Nb3WMo6(010) (P2_1/m, #11) (6.7 Å film) was studied in r2SCAN, where its surface energy equals 3.04 J/m².
The (10-10) surface of PtNi2Al3 (P-3m1) (3.6 Å film) was studied in MACE-MPA-0 (machine-learned potential), where its surface energy equals 1.69 J/m².